Computed values

| Crystal | Space group | System | Functional | Remark | Work function [eV] | experiment |
|---|---|---|---|---|---|---|
| FePt | R3̄m, No. 166 | (112̄0) surface, 6.7 Å thick film | DFT (PBEsol) | - | 4.75 | - |
| GeBiSbSe₄ | R3m, No. 160 | 2D form, layer number N = 1 | DFT-LDA | doubtful | 5.91 | - |
| NaCl-type SnSe | - | (110) surface, 18.9 Å thick film | DFT (PBE) | - | 4.11 | SnSe (Pnma): work function 3.9 eV |
| Zr₂S₂SeTe | Pm, No. 6 | 2D form, 2 ML | DFT-LDA | doubtful | 5.22 | - |